Simulation summary

Compound & Method & Remark & Result \\
\hline
Mo monomer on W(110) with a quarter of the first-layer atoms replaced by Si & RPBE & not checked against measurements; the added element's arrangement is assumed & activation energy for adatom hopping along the easiest direction 1.120 eV; barrier for replacement of a surface-layer atom by the adatom (exchange process) 0.557 eV \\
Ru monomer on Cu(100) with a quarter of the first-layer atoms replaced by Co & r²SCAN+rVV10 & not checked against measurements; the added element's arrangement is assumed & activation energy for adatom hopping along the easiest direction 1.048 eV; barrier for replacement of a surface-layer atom by the adatom (exchange process) 0.927 eV \\
a single Mo adatom on Ru(0001) with Mg in a quarter of its top layer & RPBE & not checked against measurements; the added element's arrangement is assumed & activation energy for adatom hopping along the easiest direction 2.276 eV; barrier for replacement of a surface-layer atom by the adatom (exchange process) 2.558 eV \\
isolated W adatom on Mo(110) under 3% biaxial tensile strain & r²SCAN+rVV10 & not checked against measurements & activation energy for adatom hopping along the easiest direction 0.742 eV \\